MgGeAs2 (space group I-42d) by r2SCAN → m*_DOS (electrons) 0.11 m_0, effective conduction band density of states (300 K) 9.5e+17 cm⁻³, spacing of the two lowest CBs 0.35 eV, hole mass 0.37 m_0, valence-band density-of-states effective mass 0.39 m_0, effective density of states at the valence band edge at 300 K 6e+18 cm⁻³
intermetallic In4Sn2Bi5 (space group C2/m) by r2SCAN+rVV10 → volume-normalized absorption cross section of a small nanosphere in water (400–700 nm) 11 μm²/μm³, volume-normalized absorption cross section of a small nanosphere in water (700–1350 nm) 2.4 μm²/μm³
calcium niobium nitride Ca3NbN3 (space group Cmcm) by r2SCAN → formation energy relative to the convex hull 5 meV atom⁻¹, cohesive energy per atom 5.07 eV/atom, density 3.55 g/cc
Br2 Cl1 Nd1 (space group Cmcm) by r2SCAN+rVV10 shifted to the HSE06 gap → long-wavelength limit of the optical refractive index n_∞ 2.00, optical permittivity ε_opt 4.02, n(589 nm) 2.06, long-wavelength birefringence 0.100, optical birefringence at 589 nm 0.111, constringence 28
thallium zinc iron fluoride Tl2ZnFeF6 (space group Immm) by r2SCAN+U shifted to the HSE06 gap → RI at 589 nm (along a) 1.87, refractive index at 589 nm for light polarized along b 1.86, real part of the refractive index for E ∥ c at 589 nm 1.86
CaSbO3 (space group R3) by r2SCAN → average Bader volume per Ca atom 12.1 Å3, average Bader volume per Sb atom 13.3 Å3, average Bader volume per O atom 14.8 Å3
RbUTaO6 (space group Imma) by r2SCAN + SOC → valence-band spin splitting 0.00 meV, spin-splitting coefficient α_VB 0.00 eV Å, SOC-induced conduction-band spin splitting 0.00 meV, conduction-band spin-splitting coefficient α 0.00 eV Å
Ag1 La1 S1 Sr1 Te2 (space group Cmcm) by HSE06 → calculated direct band gap 1.94 eV, calculated E_g^SOC 1.35 eV, calculated lowest direct energy gap with spin–orbit effects 1.76 eV
rubidium silver strontium chloride Rb2AgSrCl5 (space group Cmc2_1) by r2SCAN+rVV10 → volume 29 Å^3/atom
Cl1 O3 Sm1 Ti1 (space group C2/m) by r2SCAN → 3p orbital population per Cl atom (occupied states) 5.5, occupied Cl 3p band center relative to the valence band maximum -1.69 eV
intermetallic SrCaAg2Zn2 (space group P-3m1) by r2SCAN → N(E_F) 0.52 per eV per atom
hafnium zirconium gold nitride HfZrAuN (space group Cmcm) by r2SCAN → N(E_F) 0.24 per eV per atom